Compound, Symmetry, System, Theory, Remark, Surface energy [J/m2]
V4WRu, P4/mmm, "(110) face, 8.4 Å thick", r2SCAN, -, 3.06
InAl2BAs4, R3m, "(11-20) face, 9.8 Å thick", PBEsol, -, 0.45
MgPd5Zn2, I4/mmm, "(100) face, 4.1 Å thick", HSE06, doubtful: it includes the strain energy of another functional's geometry, 1.33
CsYMnBr6, P312, "(11-20) face, 7.0 Å thick", MACE-MPA-0 (machine-learned potential), -, 0.08
Ta2Pd, Fmmm, "(110) face, 13.8 Å thick", r2SCAN, -, 2.60
HfGe2, Cmcm, "(110) face, 7.3 Å thick", HSE06, doubtful: it includes the strain energy of another functional's geometry, 1.65
ordered Mg0.2Cd0.8Se0.4Te0.6, Cm, "(010) face, 8.9 Å thick", r2SCAN+rVV10, doubtful: it includes the strain energy of another functional's geometry, 0.40
ThAsS, P4/nmm, "(100) face, 9.9 Å thick", TM, doubtful: it includes the strain energy of another functional's geometry, 1.27
Y4Rh2Au, R-3m, "(10-11) face, 8.2 Å thick", BEEF-vdW, doubtful: it includes the strain energy of another functional's geometry, 1.08
V8Mo4Cr, C2/m, "(100) face, 8.5 Å thick", HSE06, doubtful: it includes the strain energy of another functional's geometry, 3.18
SrO2, Immm, "(110) face, 9.1 Å thick", r2SCAN+rVV10, -, 0.62
Cs2RuO2Cl4, I4/mmm, "(100) face, 3.6 Å thick", HSE06, -, 0.13
Si2CGe, Fmm2, "(110) surface, 9.7 Å film", r2SCAN, -, 1.20
Zr8N2O3, C2/m, "(110) face, 5.5 Å thick", MACE-MPA-0 (machine-learned potential), -, 1.64
TiAl, I41/amd, "(001) face, 10.9 Å thick", PET-MAD-S 1.6 (machine-learned potential), -, 1.68
BaSrCuGe, R3m, "(11-20) surface, 6.5 Å film", r2SCAN, -, 0.60
Ir2S3, Pbcn, "(010) face, 6.0 Å thick", r2SCAN, -, 1.38
Zr3PtN, Cmcm, "(110) face, 12.8 Å thick", r2SCAN, -, 2.07
In3P2As, Cc, "(010) surface, 6.3 Å film", PBEsol, -, 0.66
Pd2B, Pnnm, "(010) face, 7.6 Å thick", r2SCAN+SOC, doubtful: it includes the strain energy of another functional's geometry, 1.72
Na6CdGe2, C2/m, "(010) surface, 10.4 Å film", r2SCAN+SOC, -, 0.45
Sc2IrCo, Fm-3m, "(110) face, 11.1 Å thick", PET-OMat-S (machine-learned potential), -, 1.68
CaAg2GeSi, I4mm, "(100) surface, 8.5 Å film", LDA, doubtful: it includes the strain energy of another functional's geometry, 1.18
CaIr2O6, P-31m, "(11-20) surface, 10.5 Å film", LDA, doubtful: it includes the strain energy of another functional's geometry, 1.51